Simulation summary

Compound  Symmetry  System  Functional  Remark  Result
intermetallic TiV<sub>2</sub>Ru  F-43m, #216  at p = 6 GPa  DFT (r2SCAN)  without LO-TO splitting  highest zone-center phonon 297 cm-1
intermetallic LaZnAl  C2/m, #12  -  DFT (r2SCAN)  -  electron-phonon coupling constant λ 0.686; electrons' mean free path at 300 K 3.047 nm
intermetallic ReAlSn  I4mm, #107  -  hybrid DFT (HSE06)  -  computed band gap 0.96 eV
MgHg<sub>2</sub>Zn<sub>3</sub>Se<sub>6</sub> (magnesium mercury zinc selenide)  P3m1, #156  -  r2SCAN+D4  -  electron effective mass 0.08 m_e
Ag<sub>2</sub>ZrCl<sub>6</sub> (silver zirconium chloride)  R-3, #148  -  DFT (r2SCAN)  -  static dielectric constant 12.3
NaBrF<sub>2</sub>  P6<sub>3</sub>/mmc, #194  at p = 12 GPa  DFT (PBEsol)  -  volume 14.3 Å³/atom
intermetallic TiRh<sub>4</sub>Zn<sub>2</sub>Mg  P4/mmm, #123  -  r2SCAN+D3(BJ)  -  density of states within about 0.2 eV of the Fermi level 0.346 states/eV per atom
Ba<sub>3</sub>Mn<sub>2</sub>O<sub>5</sub> (barium manganese oxide)  Immm, #71  same cell size and shape as Ba<sub>3</sub>Cu<sub>2</sub>O<sub>5</sub>  hybrid DFT (HSE06)  -  density of states within about 0.2 eV of the Fermi level 0.102 states/eV per atom; spin polarisation near the Fermi level -7.49 %; largest spin moment on one atom 3.483 μB
CoPt<sub>3</sub>O<sub>6</sub> (cobalt platinum oxide)  Cmmm, #65  at p = 2 GPa  DFT (PBEsol)  not the ground state; without LO-TO splitting  highest zone-center phonon 735 cm-1
CdFrICl<sub>2</sub>  P4/mmm, #123  -  PET-MAD-S 1.6 (machine-learned potential)  -  volume 33.9 Å³/atom
intermetallic Zr<sub>3</sub>Au<sub>3</sub>Cu<sub>2</sub>  P-62m, #189  -  PET-OMAD-S (machine-learned potential)  -  volume 17.4 Å³/atom
Lu4C2SbAs  P-6m2  -  DFT (PBEsol)  -  density of states within about 0.2 eV of the Fermi level 0.273 states/eV per atom; shear modulus (Hill average) 59.19 GPa; Young's modulus (Hill average) 148.6 GPa; elastic constant C11 164.6 GPa; elastic constant C12 67.65 GPa; elastic constant C13 61.28 GPa
In5SnBiSb2Te  P1  -  BEEF-vdW  -  volume 39.0 Å³/atom
intermetallic TaPtCu<sub>4</sub>  F-43m, #216  -  HISS  -  lowest optical phonon at the zone centre (negative if imaginary) 98.25 cm⁻¹
Al<sub>4</sub>N<sub>3</sub>P  Cm, #8  -  hybrid DFT (HSE06)  -  computed band gap 0.87 eV
Y6AlGaN2  Fm-3m  -  DFT (r2SCAN)  -  density 5.089 g/cm³; mean distance to the nearest neighbour 2.573 Å; lattice constant a 9.506 Å; mean distance from Ga to its 12 nearest neighbours 3.361 Å; mean distance from Al to its 12 nearest neighbours 3.361 Å